Relaxed structures from a DFT study of these cases:
- W on Ga's site with added F near the interface of amorphous HfO2 on amorphous InGaZnO4
- W on Ga's site near the interface of amorphous HfO2 on amorphous InGaZnO4

They can include metastable forms and reference structures, such as a clean host or a free molecule. Learned potentials proposed many of the starting structures, and made any amorphous part.

A periodic cell (FGa19Hf40In20O160WZn20, charge +2), relaxed in r2SCAN:
261
Lattice="11 0 0 0 11 0 0 0 26.3517" pbc="T T T"
O 7.834 0.98 0.03
O 6.011 8.341 0.186
In 1.762 9.272 0.228
O 4.45 5.613 0.414
O 5.147 0.02 0.465
Ga 0.9 4.379 0.722
In 9.433 2.186 0.801
O 10.368 5.58 0.848
O 3.404 8.154 0.782
Zn 5.191 1.98 0.991
O 0.277 7.916 1.228
O 7.593 9.754 1.567
O 7.1 5.418 1.785
Zn 6.881 7.522 1.763
In 9.671 9.592 1.818
O 0.735 10.273 1.838
In 1.857 1.034 1.856
In 4.769 9.53 1.872
Zn 7.224 0.601 1.999
O 0.904 2.94 2.038
O 1.842 5.457 2.016
Ga 8.96 5.503 2.089
O 3.64 2.102 2.198
O 6.668 2.455 2.231
In 3.787 6.433 2.208
O 8.738 7.412 2.305
O 9.235 3.685 2.545
O 9.248 0.866 2.579
Ga 0.715 6.81 2.637
Zn 2.817 3.684 2.947
O 3.134 10.409 2.901
Zn 6.076 4.136 2.966
O 5.267 7.767 3.009
O 5.757 10.956 3.319
O 4.358 4.762 3.469
O 1.984 7.758 3.626
Ga 1.487 9.685 3.597
In 0.004 3.879 3.744
O 10.395 5.977 3.693
Zn 4.143 0.963 3.753
Zn 8.159 2.481 3.756
O 10.329 9.281 3.895
O 1.175 0.693 4.059
In 9.043 7.609 4.442
In 10.15 0.392 4.526
O 1.822 3.937 4.665
O 7.377 8.842 4.698
Ga 6.827 10.528 4.698
O 6.779 3.307 4.876
O 10.082 2.612 5.079
O 7.374 6.212 5.093
O 8.165 0.743 5.172
In 5.758 7.575 5.17
O 3.7 1.859 5.427
O 3.908 6.521 5.401
O 1.874 9.52 5.465
Ga 2.701 7.879 5.573
In 3.41 4.551 5.752
Ga 6.921 4.719 6.023
In 1.961 0.729 6.051
Zn 5.444 2.286 6.102
O 5.943 0.156 6.212
O 4.334 8.711 6.425
O 10.9 10.82 6.462
O 9.882 7.543 6.593
Ga 10.576 3.067 6.777
O 5.266 4.317 6.83
Zn 0.502 8.966 6.934
Ga 7.736 0.904 7.012
O 10.649 4.88 7.023
F 6.65 8.21 7.246
O 1.923 7.504 7.333
Ga 4.74 10.275 7.272
O 8.161 4.821 7.43
O 0.978 2.067 7.519
O 6.579 2.149 7.718
O 9.238 2.18 7.741
W 9.485 6.194 7.733
O 3.05 10.915 7.725
O 2.813 4.588 7.873
O 8.472 10.594 8.044
Zn 3.909 7.617 8.1
In 10.394 0.494 8.36
Ga 4.68 4.441 8.71
Zn 1.708 6.03 8.668
Zn 2.233 2.889 8.755
O 8.212 6.947 8.81
O 4.926 6.278 8.902
O 0.522 9.683 8.928
O 5.617 10.332 8.881
In 7.894 3.311 8.994
In 7.471 9.059 8.976
O 10.621 6.207 9.215
Zn 5.595 1.289 9.341
O 4.144 2.678 9.304
Ga 2.32 10.13 9.257
O 3.478 8.751 9.779
O 6.283 4.352 10.003
O 7.26 1.792 10.309
O 2.174 0.433 10.485
O 10.192 0.54 10.468
O 2.282 6.018 10.532
In 6.354 6.447 10.466
O 1.484 3.054 10.571
O 9.132 3.924 10.583
O 8.928 9.251 10.636
O 6.332 8.56 10.703
Ga 10.778 9.625 10.737
Ga 9.712 5.69 10.829
Ga 4.872 9.731 10.787
O 5.088 0.513 11.198
Zn 0.712 1.421 11.264
In 8.219 0.364 11.398
In 3.517 1.841 11.377
Ga 2.908 7.56 11.432
O 1.237 8.571 11.377
Ga 1.807 4.548 11.636
O 8.245 6.465 11.578
Zn 6.765 3.181 11.703
O 4.687 6.678 11.919
O 3.6 3.87 11.987
O 10.997 5.149 11.997
O 3.95 9.133 12.421
In 9.709 3.254 12.533
In 8.578 8.473 12.68
O 10.459 9.774 12.672
Ga 4.566 5.112 12.841
O 8.008 2.034 12.874
O 10.984 1.71 13.049
O 6.264 4.402 13.139
O 7.581 10.42 13.101
O 2.809 1.076 13.249
Ga 0.773 8.423 13.179
O 2.079 6.819 13.297
Zn 5.432 8.138 13.281
O 1.425 3.98 13.543
O 10.321 7.335 13.498
Zn 7.731 5.767 13.717
O 7.136 7.573 13.787
Zn 10.42 0.068 13.992
O 9.387 4.611 14.041
Zn 3.288 10.289 13.986
Hf 0.246 5.649 14.151
Hf 1.651 2.201 14.437
Hf 7.413 0.902 14.656
O 4.27 5.505 14.654
O 1.775 8.928 14.681
O 5.699 2.229 15.095
O 4.682 8.294 15.138
Hf 3.01 7.162 15.187
Hf 5.627 4.205 15.435
O 9.051 10.955 15.35
O 0.748 0.377 15.452
O 8.511 2.389 15.7
O 7.301 5.196 15.677
O 3.024 2.699 15.842
O 1.665 5.716 15.759
O 6.119 10.812 15.789
O 0.237 2.831 15.855
O 10.216 5.995 15.938
O 3.369 10.741 15.918
Hf 9.143 4.294 16.226
Hf 4.558 1.218 16.529
Hf 10.082 1.242 16.58
Hf 5.822 8.981 16.709
Hf 1.304 9.765 16.701
O 7.519 8.049 16.897
O 2.418 7.897 17.049
O 10.821 8.264 17.123
O 5.38 4.258 17.359
Hf 0.612 6.414 17.434
Hf 1.789 3.343 17.476
O 10.882 4.3 17.648
O 5.053 7.357 17.802
O 10.518 10.626 17.77
O 8.277 4.622 17.986
O 5.867 1.44 18.055
Hf 9.043 8.742 18.124
Hf 6.732 6.091 18.161
O 9.337 1.984 18.302
O 3.475 2.246 18.266
O 2.318 10.276 18.291
O 2.112 5.148 18.517
O 5.131 9.871 18.476
O 1.026 1.93 18.581
O 7.997 10.401 18.555
Hf 3.547 8.482 18.977
Hf 5.224 3.179 19.163
O 8.107 7.187 19.192
Hf 9.83 3.778 19.316
O 10.584 6.112 19.3
Hf 9.671 0.406 19.63
O 1.661 7.758 19.634
Hf 6.321 0.214 19.741
Hf 2.558 0.82 19.674
O 5.829 5.288 19.706
O 9.993 8.932 19.951
O 6.85 2.481 20.176
O 4.559 1.233 20.372
Hf 1.388 5.758 20.359
O 0.521 0.148 20.586
O 8.634 4.77 20.552
O 4.269 7.573 20.622
O 2.987 9.891 20.586
O 0.446 4.01 20.694
O 9.685 2.191 20.776
O 4.16 3.799 20.78
O 8.116 0.134 20.922
Hf 9.259 6.681 20.907
Hf 0.793 9.103 21.032
O 2.262 1.975 21.372
O 5.978 9.893 21.442
Hf 4.684 5.695 21.577
O 0.173 7.001 21.731
Hf 7.544 3.515 21.751
Hf 0.377 2.229 21.88
O 7.913 7.81 21.87
O 2.553 5.91 21.974
Hf 4.172 9.184 22.237
Hf 4.117 2.296 22.306
O 6.52 5.179 22.284
Hf 7.887 9.761 22.404
O 2.079 8.658 22.6
O 10.081 9.525 22.575
O 3.998 0.172 22.841
O 6.148 2.377 22.865
O 8.976 5.622 22.869
O 5.065 7.36 23.089
O 4.15 4.254 23.186
O 8.675 2.903 23.32
Hf 1.546 6.924 23.447
O 0.591 0.801 23.453
O 0.382 3.389 23.525
Hf 7.277 6.689 23.569
O 8.502 0.077 24.008
O 7.232 8.717 24.145
O 3.248 2.103 24.296
Hf 9.668 4.434 24.397
Hf 10.384 10.405 24.374
O 6.095 0.253 24.558
Hf 7.258 1.965 24.586
O 0.114 6.012 24.616
O 3.923 9.215 24.57
O 2.961 6.292 24.718
Hf 4.099 0.2 24.865
O 5.929 5.809 24.876
O 0.612 8.614 24.921
Hf 1.175 2.065 24.997
Hf 3.987 4.285 25.141
O 8.537 6.324 25.266
Hf 4.598 7.364 25.314
O 5.556 3.003 25.704
O 8.217 3.574 25.699
Hf 7.216 9.965 25.807
O 10.762 0.818 25.923
Hf 10.191 7.261 25.908
O 10.759 3.347 25.951
O 2.255 3.681 26.01
O 9.297 9.227 25.952
O 2.355 0.353 26.115
Zn 6.752 4.774 26.324

A periodic cell (FGa19Hf40In20O160WZn20), relaxed in r2SCAN:
261
Lattice="11 0 0 0 11 0 0 0 26.3517" pbc="T T T"
O 7.842 0.989 0.011
O 6.027 8.339 0.149
In 1.758 9.267 0.228
O 5.138 0.022 0.442
O 4.44 5.626 0.391
Ga 0.885 4.371 0.71
O 3.42 8.165 0.748
In 9.441 2.187 0.82
O 10.335 5.553 0.797
Zn 5.189 1.984 0.997
O 0.3 7.883 1.196
O 7.574 9.77 1.541
O 7.11 5.437 1.777
Zn 6.886 7.539 1.76
In 9.656 9.591 1.826
O 0.726 10.258 1.816
In 1.841 1.029 1.866
In 4.774 9.546 1.871
Zn 7.237 0.614 2.012
O 0.856 2.918 1.999
O 1.835 5.445 1.985
Ga 8.969 5.511 2.089
O 3.625 2.109 2.179
O 6.676 2.465 2.206
In 3.78 6.447 2.206
O 8.758 7.439 2.252
O 9.218 3.676 2.535
O 9.257 0.839 2.561
Ga 0.728 6.805 2.633
Zn 2.832 3.696 2.948
O 3.126 10.417 2.879
Zn 6.098 4.146 2.972
O 5.273 7.783 2.979
O 5.75 10.974 3.308
O 4.373 4.779 3.415
O 10.379 5.967 3.65
O 2.004 7.758 3.586
Ga 1.486 9.677 3.595
In 10.997 3.86 3.732
Zn 4.133 0.977 3.754
Zn 8.162 2.489 3.789
O 10.345 9.268 3.887
O 1.166 0.686 4.043
In 9.042 7.605 4.437
In 10.145 0.376 4.539
O 1.819 3.967 4.631
O 7.374 8.847 4.656
Ga 6.809 10.531 4.7
O 6.761 3.32 4.867
O 7.378 6.205 5.039
O 10.069 2.611 5.079
O 8.151 0.753 5.159
In 5.76 7.569 5.159
O 3.691 1.892 5.414
O 3.898 6.508 5.362
O 1.89 9.512 5.455
Ga 2.712 7.872 5.593
In 3.396 4.54 5.777
Ga 6.913 4.739 6.015
In 1.963 0.733 6.053
Zn 5.434 2.298 6.112
O 5.934 0.152 6.215
O 4.348 8.687 6.452
O 10.906 10.809 6.467
O 9.866 7.544 6.621
Ga 10.567 3.071 6.782
O 5.273 4.332 6.849
Ga 7.737 0.909 7.014
O 10.656 4.888 7.044
Zn 0.508 8.962 6.95
F 6.708 8.195 7.227
O 1.926 7.506 7.346
Ga 4.737 10.269 7.282
O 8.161 4.837 7.418
O 0.972 2.073 7.524
O 6.569 2.147 7.722
O 9.226 2.184 7.74
O 3.052 10.92 7.739
W 9.489 6.193 7.757
O 2.813 4.596 7.898
O 8.473 10.597 8.049
Zn 3.905 7.615 8.126
In 10.395 0.496 8.371
Ga 4.681 4.445 8.726
Zn 1.7 6.032 8.682
Zn 2.235 2.887 8.755
O 4.93 6.283 8.929
O 8.216 6.92 8.863
O 0.527 9.678 8.95
O 5.619 10.318 8.897
In 7.887 3.326 8.993
In 7.483 9.05 8.98
O 10.639 6.22 9.236
Zn 5.596 1.285 9.339
O 4.143 2.675 9.322
Ga 2.323 10.138 9.27
O 3.483 8.751 9.812
O 6.281 4.355 10.036
O 7.253 1.811 10.316
O 2.179 0.41 10.538
O 10.175 0.525 10.493
In 6.371 6.45 10.476
O 1.495 3.05 10.584
O 9.155 3.928 10.573
O 2.294 6.017 10.552
O 6.348 8.562 10.737
O 8.941 9.217 10.654
Ga 9.723 5.693 10.838
Ga 10.784 9.615 10.752
Ga 4.887 9.736 10.799
O 5.114 0.514 11.223
Zn 0.694 1.427 11.246
In 8.175 0.344 11.386
In 3.527 1.835 11.383
Ga 2.922 7.573 11.417
O 1.246 8.553 11.408
Ga 1.814 4.546 11.642
O 8.253 6.438 11.631
Zn 6.725 3.17 11.712
O 4.688 6.689 11.944
O 3.605 3.868 12.009
O 0.006 5.149 12.016
O 3.961 9.142 12.448
In 9.685 3.242 12.52
In 8.582 8.467 12.692
O 10.468 9.758 12.698
Ga 4.566 5.118 12.85
O 7.981 2.033 12.892
O 10.988 1.718 13.063
O 7.581 10.417 13.126
O 6.261 4.401 13.175
Ga 0.775 8.411 13.202
O 2.834 1.081 13.281
O 2.063 6.8 13.35
Zn 5.448 8.146 13.284
O 10.323 7.324 13.534
O 1.444 3.98 13.561
Zn 7.748 5.771 13.699
O 7.143 7.579 13.823
Zn 10.411 0.078 13.983
Zn 3.295 10.285 13.989
O 9.394 4.595 14.054
Hf 0.257 5.637 14.159
Hf 1.648 2.199 14.43
Hf 7.411 0.898 14.653
O 4.271 5.497 14.676
O 1.78 8.925 14.704
O 5.697 2.225 15.101
Hf 3.011 7.144 15.202
O 4.679 8.282 15.152
Hf 5.648 4.205 15.424
O 9.052 10.956 15.357
O 0.745 0.375 15.46
O 8.509 2.389 15.713
O 7.312 5.209 15.695
O 1.675 5.688 15.794
O 6.113 10.81 15.795
O 3.017 2.688 15.854
O 0.236 2.832 15.865
O 3.371 10.733 15.932
O 10.225 5.992 15.952
Hf 9.15 4.292 16.223
Hf 4.552 1.22 16.528
Hf 10.084 1.241 16.579
Hf 5.818 8.98 16.705
Hf 1.306 9.765 16.697
O 7.515 8.043 16.899
O 2.414 7.889 17.065
O 10.819 8.265 17.123
O 5.389 4.257 17.355
Hf 0.614 6.416 17.442
Hf 1.79 3.348 17.472
O 10.885 4.298 17.66
O 5.053 7.356 17.807
O 10.517 10.625 17.771
O 8.282 4.61 17.989
O 5.866 1.441 18.054
Hf 6.737 6.086 18.142
Hf 9.041 8.739 18.119
O 9.335 1.973 18.308
O 3.476 2.253 18.272
O 2.315 10.276 18.294
O 2.116 5.148 18.531
O 5.128 9.87 18.478
O 7.991 10.395 18.549
O 1.029 1.931 18.579
Hf 3.543 8.483 18.975
Hf 5.229 3.185 19.16
O 8.112 7.18 19.185
Hf 9.825 3.764 19.312
O 10.583 6.121 19.301
Hf 9.674 0.394 19.63
O 1.656 7.761 19.639
Hf 6.319 0.214 19.736
Hf 2.559 0.822 19.671
O 5.83 5.293 19.695
O 9.99 8.955 19.942
O 6.853 2.487 20.173
O 4.563 1.234 20.37
Hf 1.384 5.76 20.362
O 8.63 4.761 20.542
O 0.528 0.149 20.58
O 4.264 7.572 20.616
O 2.991 9.894 20.584
O 0.439 4.013 20.691
O 9.688 2.183 20.779
O 4.162 3.802 20.774
O 8.111 0.138 20.913
Hf 9.256 6.665 20.906
Hf 0.788 9.108 21.032
O 2.264 1.982 21.364
O 5.98 9.891 21.433
Hf 4.681 5.698 21.573
O 0.165 7.004 21.729
Hf 7.546 3.515 21.756
Hf 0.38 2.232 21.88
O 7.919 7.809 21.857
O 2.55 5.915 21.972
Hf 4.175 9.188 22.237
Hf 4.119 2.299 22.304
O 6.518 5.179 22.272
Hf 7.895 9.76 22.395
O 2.078 8.662 22.592
O 10.087 9.529 22.557
O 4 0.178 22.829
O 6.145 2.384 22.856
O 8.969 5.61 22.852
O 5.072 7.357 23.073
O 4.148 4.26 23.18
O 8.671 2.903 23.326
O 0.593 0.798 23.438
O 0.383 3.392 23.513
Hf 1.537 6.934 23.451
Hf 7.272 6.692 23.56
O 8.505 0.07 23.992
O 7.233 8.723 24.122
O 3.248 2.102 24.281
Hf 9.659 4.441 24.408
Hf 10.382 10.404 24.373
O 6.095 0.266 24.544
O 3.937 9.217 24.537
Hf 7.248 1.983 24.598
O 0.104 6.017 24.602
O 2.958 6.3 24.699
Hf 4.096 0.202 24.861
O 5.928 5.808 24.864
O 0.609 8.61 24.904
Hf 1.173 2.055 24.992
Hf 3.98 4.294 25.138
O 8.531 6.331 25.236
Hf 4.601 7.368 25.314
O 5.546 3.004 25.693
O 8.201 3.593 25.693
Hf 7.214 9.974 25.795
O 10.758 0.806 25.901
O 10.747 3.329 25.925
Hf 10.183 7.266 25.906
O 9.294 9.227 25.936
O 2.241 3.687 25.983
O 2.347 0.355 26.09
Zn 6.743 4.79 26.332

A periodic cell (FGa19Hf40In20O160WZn20, charge +2), relaxed in r2SCAN:
261
Lattice="11 0 0 0 11 0 0 0 26.3517" pbc="T T T"
O 7.865 1.079 0.063
O 6.009 8.455 0.086
In 1.694 9.36 0.232
O 4.375 5.729 0.434
O 5.169 0.134 0.48
Ga 0.868 4.364 0.692
O 3.407 8.313 0.672
O 10.375 5.599 0.785
In 9.543 2.156 0.858
Zn 5.182 2.062 0.963
O 0.182 7.996 1.129
Zn 6.887 7.426 1.464
O 7.62 9.82 1.531
O 7.156 5.411 1.558
In 4.85 9.599 1.816
In 9.687 9.605 1.817
In 1.884 1.085 1.898
O 0.749 10.32 1.915
Zn 7.225 0.634 2.045
O 0.755 2.885 1.991
O 1.806 5.42 1.986
Ga 8.98 5.491 2.061
In 3.589 6.646 2.137
O 8.71 7.431 2.126
O 3.634 2.227 2.209
O 6.514 2.45 2.402
Ga 0.645 6.84 2.495
O 9.193 3.68 2.555
O 9.204 0.951 2.699
Zn 6.071 4.283 2.686
O 5.322 7.749 2.753
Zn 2.891 3.841 2.904
O 3.238 10.531 2.851
O 1.982 7.878 3.177
O 5.861 10.873 3.422
O 4.489 4.932 3.491
O 10.378 5.965 3.533
Ga 1.718 9.686 3.601
Zn 4.299 1.046 3.696
Zn 8.097 2.489 3.746
In 0.025 3.885 3.755
O 10.114 9.292 3.931
O 1.194 0.638 4.137
In 8.913 7.583 4.253
O 7.503 5.891 4.41
In 10.159 0.373 4.601
O 1.902 4.043 4.592
In 5.665 7.075 4.693
Ga 6.817 10.321 4.867
O 3.596 6.771 5.034
O 7.172 8.552 5.04
O 10.138 2.759 5.235
O 6.892 3.055 5.178
O 8.19 0.531 5.325
O 3.717 1.889 5.376
O 2.117 9.504 5.478
In 3.565 4.736 5.593
Ga 7.178 4.716 5.779
In 2.021 0.761 6.106
Zn 5.411 2.1 6.124
O 9.693 6.784 6.1
Ga 2.948 8.005 6.161
O 5.91 0.058 6.322
O 5.599 5.498 6.342
O 10.979 10.86 6.562
O 4.699 8.397 6.832
Zn 0.516 9.04 6.943
Ga 10.546 3.185 6.97
Ga 7.717 1 7.091
O 8.207 4.894 7.392
O 1.636 7.478 7.352
Ga 4.85 10.106 7.488
O 0.959 2.106 7.614
O 3.135 4.616 7.63
O 10.732 4.927 7.721
W 9.336 6.369 7.748
Zn 5.594 6.873 7.718
O 3.152 10.818 7.729
O 6.409 2.194 7.785
O 9.139 2.259 7.787
F 9.671 8.412 7.802
Zn 1.6 5.703 8.181
O 8.422 10.758 8.246
O 7.61 7.126 8.372
In 10.385 0.529 8.502
In 7.745 3.404 9.02
O 0.641 9.697 8.972
O 5.778 10.322 9.035
Zn 1.977 2.408 9.195
In 7.626 9.143 9.207
Ga 4.154 4.577 9.273
O 4.621 6.476 9.295
Ga 2.426 10.13 9.309
Zn 5.482 1.358 9.432
O 10.246 6.744 9.429
O 3.908 2.727 9.547
O 6.104 4.475 10.002
O 3.604 8.923 10.001
O 2.415 5.462 10.112
Ga 10.917 8.54 10.232
O 2.143 0.588 10.318
O 7.124 1.942 10.376
O 10.084 1.01 10.483
O 9.058 3.978 10.582
Ga 3.145 7.182 10.588
In 6.283 6.476 10.746
O 9.223 9.09 10.658
Ga 9.662 5.677 10.88
O 6.465 8.601 10.906
O 1.256 2.849 10.95
O 1.389 7.893 11.12
Ga 4.969 9.782 11.054
O 5.008 0.618 11.22
In 8.302 0.584 11.379
Zn 0.664 0.624 11.598
In 3.404 1.854 11.577
O 8.204 6.461 11.614
Ga 1.722 4.45 11.676
Zn 6.737 3.247 11.812
O 0.049 5.267 11.947
O 4.48 6.732 11.918
O 3.5 3.922 12.123
In 9.924 3.162 12.41
O 0.225 9.881 12.48
In 8.619 8.442 12.636
O 4.327 9.422 12.769
O 7.985 2.115 12.909
Ga 4.415 5.224 12.947
Ga 1.071 8.29 13.007
O 7.843 10.425 12.986
O 6.168 4.548 13.101
O 10.831 1.514 13.214
O 2.658 0.992 13.308
O 10.398 7.473 13.413
O 2.031 6.648 13.461
O 1.199 3.89 13.599
Zn 5.568 8.307 13.58
Zn 7.792 5.73 13.742
O 7.219 7.553 13.829
O 9.419 4.547 13.953
Zn 10.407 10.684 13.988
Zn 3.334 10.309 14.145
Hf 0.234 5.683 14.161
Hf 1.476 2.109 14.49
Hf 7.422 0.913 14.617
O 1.879 8.854 14.701
O 4.266 5.498 14.761
O 5.658 2.228 15.05
Hf 2.999 7.123 15.289
O 9.009 10.841 15.307
Hf 5.669 4.196 15.428
O 4.715 8.215 15.352
O 0.696 0.288 15.5
O 7.362 5.13 15.639
O 8.432 2.305 15.719
O 6.101 10.799 15.735
O 2.916 2.625 15.847
O 1.647 5.641 15.837
O 0.108 2.763 15.928
O 10.182 5.974 15.913
O 3.351 10.727 16.045
Hf 9.193 4.215 16.203
Hf 4.537 1.24 16.53
Hf 10.004 1.13 16.55
Hf 1.317 9.72 16.727
Hf 5.862 9.024 16.816
O 7.525 8.002 16.921
O 2.402 7.852 17.13
O 10.807 8.24 17.108
O 5.395 4.272 17.347
Hf 0.585 6.392 17.449
Hf 1.778 3.345 17.492
O 10.889 4.316 17.653
O 10.494 10.585 17.795
O 5.095 7.396 17.926
O 5.867 1.464 18.034
O 8.305 4.599 17.953
Hf 9.046 8.732 18.128
Hf 6.754 6.096 18.17
O 9.343 1.963 18.272
O 3.48 2.262 18.259
O 2.255 10.263 18.348
O 5.098 9.923 18.528
O 7.952 10.376 18.518
O 2.113 5.137 18.554
O 1.037 1.978 18.669
Hf 3.547 8.492 19.017
Hf 5.218 3.203 19.16
O 8.12 7.179 19.207
Hf 9.828 3.758 19.302
O 10.587 6.128 19.312
Hf 9.685 0.401 19.623
Hf 6.318 0.25 19.739
Hf 2.566 0.84 19.683
O 5.847 5.28 19.713
O 1.668 7.768 19.68
O 9.984 8.953 19.957
O 6.848 2.506 20.166
O 4.568 1.279 20.372
Hf 1.382 5.76 20.372
O 8.641 4.775 20.532
O 0.523 0.163 20.606
O 3 9.923 20.608
O 9.71 2.178 20.73
O 0.418 4.032 20.725
O 4.267 7.595 20.657
O 4.15 3.833 20.781
O 8.115 0.156 20.89
Hf 9.258 6.686 20.914
Hf 0.799 9.121 21.023
O 2.271 1.992 21.383
O 5.982 9.932 21.44
Hf 4.664 5.721 21.58
Hf 7.517 3.569 21.728
O 0.16 7.029 21.74
Hf 0.38 2.231 21.86
O 7.902 7.834 21.85
O 2.544 5.939 21.984
Hf 4.176 9.24 22.248
Hf 4.12 2.34 22.314
O 6.5 5.226 22.287
Hf 7.893 9.782 22.376
O 2.071 8.701 22.598
O 10.061 9.556 22.564
O 4.029 0.24 22.837
O 6.16 2.433 22.88
O 8.944 5.647 22.857
O 5.067 7.418 23.093
O 8.733 2.894 23.202
O 4.141 4.295 23.2
Hf 1.524 6.973 23.435
O 0.606 0.819 23.456
O 0.422 3.402 23.508
Hf 7.24 6.748 23.552
O 8.509 0.146 24.002
O 7.253 8.787 24.109
O 3.256 2.132 24.299
Hf 9.718 4.413 24.302
Hf 10.395 10.421 24.353
Hf 7.341 1.976 24.529
O 3.929 9.289 24.507
O 6.112 0.317 24.571
O 0.075 6.045 24.565
O 2.932 6.346 24.708
Hf 4.118 0.257 24.863
O 5.86 5.869 24.861
O 0.6 8.65 24.886
Hf 1.205 2.066 24.997
Hf 3.984 4.368 25.16
O 8.455 6.403 25.254
Hf 4.551 7.445 25.281
O 8.26 3.596 25.555
O 5.558 3.102 25.724
Hf 10.136 7.29 25.845
Hf 7.267 10.042 25.782
O 10.801 0.792 25.941
O 10.752 3.333 25.907
O 9.293 9.286 25.904
O 2.259 3.7 26.017
O 2.377 0.411 26.133
Zn 6.842 4.786 26.119
